Calculated properties

Q: What does DFT-r2SCAN give for the Al adatom on Al/Ni-terminated CsCl-type NiAl(211) (ideal cut) (remark: not checked against measurements)?
A: The Vineyard prefactor for hopping across [01-1] is 3.0 THz and the imaginary frequency at the top of the migration barrier across [01-1], given as a positive number is 2.7 THz.

Q: What does transition-state theory on optB88-vdW//r2SCAN+rVV10 give for the reaction [C3H4F3S]* + MoO2Cl2 → Cl* + [C3H4F3S]MoO2Cl at a full inhibitor layer of CF3C2H4SH (bound by CF3C2H4SH + NH2* → C3H4SF3* + NH3; 3.4 per nm²), less one molecule per cell, on amorphous Si<sub>3</sub>N<sub>4</sub> with 4.3×10¹⁴ cm⁻² NH<sub>2</sub> and 4.3×10¹⁴ cm⁻² NH (A = 1.16 nm², P = 10 Pa) (remark: not checked against measurements; a higher saddle may lie on the way; a lower path may exist; an unconfirmed saddle; its edge-sharing tetrahedra may be unusually reactive; one patch of a glass that a learned potential made; the by-product is still bonded; the reference layer relaxed to a lower form; the slab has a lower form; with estimated vibrations)?
A: The log10 of the site-normalized net reaction rate in s⁻¹ at 250 °C, with competing channels neglected is -8.3, the log10 of the site-normalized net reaction rate in s⁻¹ at 400 °C, with competing channels neglected is -6.7 and the log10 of the site-normalized net reaction rate in s⁻¹ at 550 °C, with competing channels neglected is -5.6.

Q: What does DFT-r2SCAN give for the O–O complex (O<sub>i</sub>–O<sub>i</sub>) in C-type Y<sub>2</sub>O<sub>3</sub> (lowest formation energy configuration for each q) (remark: the pair may not be bound; the supercell may bias an open shell's anisotropy; not checked against measurements)?
A: The minimum principal component of the elastic dipole tensor, charge state +2, Fermi level at the valence band maximum (positive for expansion) is 10.0 eV, the P<sub>2</sub> (principal elastic dipole components ordered P<sub>1</sub> ≤ P<sub>2</sub> ≤ P<sub>3</sub>, positive = expansive), q = +2, E<sub>F</sub> = E<sub>VBM</sub> is 17.7 eV and the maximum eigenvalue of the elastic dipole tensor P<sub>ij</sub> for q = +2 and E<sub>F</sub> = E<sub>VBM</sub> (positive = expansive) is 23.6 eV.

Q: What does HSE06-D3(BJ)//r2SCAN+rVV10 give for MoO2Cl2 adsorbed on a full inhibitor layer of acetic acid (bound by AcOH + OH* → C2H3O2* + H2O; 3.9 per nm²), less one molecule per cell, on a-Ta<sub>2</sub>O<sub>5</sub> with an OH site density of 4.7 sites/nm² (1.27 nm² supercell) (remark: not checked against measurements; one patch of a glass that a learned potential made; the slab has a lower form)?
A: The molecular ΔE<sub>ads</sub> (negative for binding) is -1.91 eV.

Q: What does HSE06 on r2SCAN geometries give for a Ga atom (neighbours O at 1.81, 1.82 and 1.91 Å; nearest metal In at 3.10 Å; 1.69 Å from the defect) with the most spin in its sphere at an O vacancy (charge +1; the missing O was bonded to 2 In and 1 Ga; nearest metals Ga at 1.7 Å, In at 2.0 Å, In at 2.3 Å, Ga at 3.3 Å and Zn at 3.8 Å) in low-density non-crystalline InGaZnO<sub>4</sub> (mass density 4.75 g/cm³) (remark: a learned potential made the glass; this form is never the stable one in HSE06)?
A: The integrated s spin density within the atom's PAW sphere is 0.050 electrons, the atomic p spin population (PAW sphere) is 0.060 electrons and the d-projected spin population within the atomic PAW sphere is 0.012 electrons.

Task: estimate the DFT-r2SCAN result for (111) cleavage through a layer of interstitial N in cubic Cu (space group Fm-3m) (1 N per 4 primitive in-plane unit cells (planar density 4.52 × 10¹⁴ cm⁻²), electrically neutral cell, fracture plane between layers initially 2.06 Å apart).
Answer: rigid decohesion energy at an opening of 0.25 Å 0.265 J/m2, rigid decohesion energy at an opening of 0.45 Å 0.676 J/m2, rigid decohesion energy at an opening of 0.49 Å 0.763 J/m2, rigid decohesion energy at an opening of 0.65 Å 1.107 J/m2, rigid decohesion energy at an opening of 0.9 Å 1.583 J/m2 and rigid decohesion energy at an opening of 1.4 Å 2.242 J/m2

Q: What does r2SCAN+rVV10 give for a surface Ir atom (bonded to 9 Ir, and to C of the adsorbate; 0.2 Å above the adsorbate-free surface's top heavy atom) beside intact adsorbed CoCp(CO)2 on adsorbate-free Ir(111) (adsorption density 0.98 nm⁻²) (remark: partly dissociated, with a bond stretched by over 18%; at best metastable, as a reacted form is lower)?
A: The length of the shortest iridium–iridium bond is 2.69 Å, the d<sub>max</sub>(Ir–Ir) is 2.89 Å and the iridium–carbon bond distance to the adsorbate is 1.91 Å.

Task: estimate the r2SCAN+rVV10 result for the reaction SiH3* → SiH* + H2(g) (elimination from an adsorbed fragment; the group's H leaves with one of its own H atoms) at two bonded surface atoms (Si-SiH3 and Si-H) on Si(110) surface with its remaining dangling bonds terminated by H (1.25 nm² surface cell) (remark: not checked against measurements; the saddle covers only part of the step).
Answer: activation energy 2.08 eV and overall activation energy, largest rise from any state to a later one, with desorption included 2.18 eV

Task: estimate the rev-vdW-DF2//r2SCAN+rVV10 result for bis(tert-butylimido)bis(dimethylamido)molybdenum adsorbed on a full inhibitor layer of aniline (bound by aniline → C6H6N* + ½ H2; 2.0 per nm²), less one molecule per cell, on clean tungsten (110) surface (1.48 nm² supercell) (remark: not checked against measurements).
Answer: molecular ΔE<sub>ads</sub> (negative for binding) -2.05 eV

Q: What does DFT-r2SCAN give for a Co interstitial in hexagonal NbN (space group P-6m2)?
A: The Bader charge on Co is -0.28 e, the local magnetic moment on Co is 0.0 μ_B, the relaxation volume ΔV<sub>rel</sub> is 13.4 Å3, the closest Co-N contact is 1.86 Å and the closest Co-Nb contact is 2.34 Å.

Task: estimate the DFT-r2SCAN result for a Ga atom (bonded to 5 O; 3.81 Å from the defect) at an O vacancy (charge +2; the missing O was bonded to 3 Ga; nearest metals Ga at 2.6 Å, Ga at 2.8 Å, Ga at 2.8 Å, Ga at 3.0 Å and Ga at 3.2 Å) in amorphous Ga<sub>2</sub>O<sub>3</sub> (remark: not checked against measurements; a learned potential made the glass; without the cell's charged background, about 0.2 eV higher per unit of positive charge; with the core hole its sign may differ).
Answer: Ga 1s binding energy shift in the initial-state approximation, relative to the Ga mean in the pristine film -0.14 eV and Ga 1s binding energy shift in the initial-state approximation, relative to the same atom without the defect 0.10 eV

Task: estimate the DFT-r2SCAN result for H_i point defect near the interface of a-Al<sub>2</sub>O<sub>3</sub> on a-InGaZnO<sub>4</sub> (z = 0.8 Å into a-InGaZnO<sub>4</sub> (z = 0 at interface 1), nearest bonded atoms 1 O at q = +1, 1 Ga and 1 Zn at q = -1) (remark: one site in one model; shallow levels aren't counted).
Answer: stable charge state across the a-InGaZnO<sub>4</sub> band gap 1 e